Computed values

formula	symmetry	system	functional	DOS within ~0.4 eV of EF [states/eV per atom]	mean in-plane stress σ∥ (positive = tensile) [GPa]
Ni₆GeSi₅	Pmm2, orthorhombic	(001) biaxial strain, ε∥ = -3.6%, ε⊥ = 0	DFT (PBEsol)	0.263	-16.98